Calculated properties

With RPBE, we obtain for O at the coincidence interface of Cu(111) with W(110) (one solute atom per 1.11 nm², matched at 10:8 surface cells, rotated by 5.3°, W strained by -0.3% and -2.3%) (remark: the same calculation in r2SCAN missed its lab check; an idealized interface, with no sites tried inside the W; the conductor would break within itself first) a Rice-Wang ΔW_sep per solute, solute retained on the cleaved Cu surface (< 0 embrittling) of -0.28 eV.
With DFT-PBEsol, we obtain for W substituting for Al at the coincidence interface of Al-terminated θ-CuAl2(001) with Ti(0001) (one solute atom per 1.08 nm², matched at 3:15 surface cells, rotated by 15°, Ti strained by 0.1% and -3.6%) (remark: the same calculation in r2SCAN missed its lab check; an idealized interface, with no sites tried inside the Ti; the partner has distorted; the interface was relaxed in a higher electronic state; the conductor would break within itself first; the fracture surfaces are metastable) a Rice-Wang ΔW_sep per solute, solute retained on the cleaved CuAl2 surface (< 0 embrittling) of 0.98 eV.
Calculations on Mo substituting for Ni at the (101) twin boundary in MnP-type NiSi (one solute atom per 1.01 nm²) with DFT-r2SCAN (remark: not checked against measurements; the fracture surfaces are metastable) yield a Rice-Wang ΔW_sep per solute, no solute migration to a better surface site after cleavage (< 0 embrittling) of -0.77 eV, a solute-induced change in work of separation, without solute migration to a more stable surface site of -0.12 J/m² and a ΔE_seg,surf vs substitutional site in bulk NiSi, as-cleaved solute position, negative if bound of -1.00 eV.
With DFT-r2SCAN, we obtain for interfacial Ti in the Ir(111)/Ta-TaN(0001) coincidence interface (Ta-terminated TaN, WC structure type) (one solute atom per 1.02 nm², matched at 16:13 surface cells, rotated by 13.9°, TaN strained by 2.7% and 2.7%) (remark: this method missed its lab check; an idealized interface, with no sites tried inside the TaN; the host has moments that may be an artifact; the conductor would break within itself first) a Rice-Wang ΔW_sep per solute, solute retained on the cleaved Ir surface (< 0 embrittling) of -0.41 eV and a work of separation with solute minus that without, per area (solute on the Ir side of the fracture) of -0.06 J/m².
With DFT-r2SCAN, we obtain for Y at the coincidence interface of Cu(111) with N-terminated TiN(111) (one solute atom per 0.66 nm², matched at 4:3 surface cells, rotated by 30°, TiN strained by -2.4% and -2.4%) (remark: this method missed its lab check; an idealized interface, with no sites tried inside the TiN; may depend strongly on the coverage; the two sides sheared, so it depends on the coverage) a Rice-Wang ΔW_sep per solute, solute retained on the cleaved TiN surface (< 0 embrittling) of -3.26 eV and a change in work of separation per unit area, solute on the TiN fracture surface of -0.79 J/m².
Calculations on Mo substituting for Ti at the (131) twin boundary in C54 TiSi2 (one solute atom per 0.73 nm², with a the shortest axis and c the longest) with RPBE (remark: not checked against measurements) yield a Rice-Wang ΔW_sep per solute, no solute migration to a better surface site after cleavage (< 0 embrittling) of 0.36 eV.
Calculations on substitutional P on Si sites at the WSi2(110)/TiN(111) interface (tetragonal WSi2, N-terminated TiN) (one solute atom per 0.71 nm², matched at 4:9 surface cells, rotated by 0.2°, TiN strained by 1.2% and 0.4%) with DFT-r2SCAN (remark: this method missed its lab check; an idealized interface, with no sites tried inside the TiN; the fracture surfaces are metastable) yield a Rice-Wang ΔW_sep per solute, solute retained on the cleaved WSi2 surface (< 0 embrittling) of -1.05 eV and a change in work of separation per unit area, solute on the WSi2 fracture surface of -0.24 J/m².
Calculations on N impurity at the coincidence interface of (111)-oriented Cu and (0001)-oriented Ti (one solute atom per 0.66 nm², matched at 4:3 surface cells, rotated by 30°, Ti strained by -0.6% and -0.6%) with DFT-r2SCAN (remark: this method missed its lab check; an idealized interface, with no sites tried inside the Ti; a lower, rearranged form isn't counted; the conductor would break within itself first) yield a Rice-Wang ΔW_sep per solute, solute retained on the cleaved Cu surface (< 0 embrittling) of 3.30 eV and a work of separation with solute minus that without, per area (solute on the Cu side of the fracture) of 0.80 J/m².